Computed values

OH-terminated α-cristobalite SiO$_{2}$(101), 4.9 single SiOH/nm², reaction O-H* + MoOCl4 → O-MoCl4(OH)* (addition across a double bond), cell cross-section 1.63 nm² parallel to the surface
functional: transition-state theory on rev-vdW-DF2//r²SCAN+rVV10
remark: not checked against measurements; a higher saddle may lie on the way
log10 of the rate of crossing the barrier in s⁻¹ (from the gas at 1 Torr, per free site, 100 °C): -4.7
log10 of the rate of crossing the barrier in s⁻¹ (from the gas at 1 Torr, per free site, 200 °C): -3.7
log10 of the rate of crossing the barrier in s⁻¹ (from the gas at 1 Torr, per free site, 300 °C): -3.1
log10 of the rate of crossing the barrier in s⁻¹ (from the gas at 1 Torr, per free site, 400 °C): -2.6
log10 of the rate constant of crossing the barrier in s⁻¹ (from the adsorbed state, 100 °C): -1.4
log10 of the rate constant of crossing the barrier in s⁻¹ (from the adsorbed state, 200 °C): 1.5

silicon (100)-(2×1) whose dimers each hold one OH and one hydrogen, with all OH on the same side of the row, etch step (*Si)2(*SiH)Si(OH) + H2O(g) → (*Si)2Si(OH)2 + *SiH2 (H2O breaking the Si-Si dimer bond), simulation cell with a 1.18 nm² cross-section parallel to the surface
functional: transition-state theory on RPBE//r²SCAN+rVV10
remark: r2SCAN+rVV10 missed its lab check on barriers
log10 of the rate of crossing the barrier in s⁻¹ (from the gas at 1 Torr, per free site, 25 °C): -22.7
log10 of the rate of crossing the barrier in s⁻¹ (from the gas at 1 Torr, per free site, 250 °C): -12.3
log10 of the rate of crossing the barrier in s⁻¹ (from the gas at 1 Torr, per free site, 600 °C): -6.7
log10 of the rate constant of crossing the barrier in s⁻¹ (from the adsorbed state, 25 °C): -16.3
log10 of the rate constant of crossing the barrier in s⁻¹ (from the adsorbed state, 250 °C): -4.2

Cl-covered Si(001)-2×1, reaction H2(g) + Cl* → H* + HCl(g) (exchange with a surface group; the two bonds swap partners) at a surface Ge atom next to Ge, cell cross-section 2.36 nm² parallel to the surface
functional: transition-state theory on ωB97M-V//r²SCAN+rVV10 with a CCSD(T) cluster correction
remark: not checked against measurements
log10 of the rate of crossing the barrier in s⁻¹ (from the gas at 1 Torr, per free site, 400 °C): -10.3
log10 of the rate of crossing the barrier in s⁻¹ (from the gas at 1 Torr, per free site, 600 °C): -7.0
log10 of the rate of crossing the barrier in s⁻¹ (from the gas at 1 Torr, per free site, 800 °C): -4.9
log10 of the rate of crossing the barrier in s⁻¹ (from the gas at 1 Torr, per free site, 1000 °C): -3.4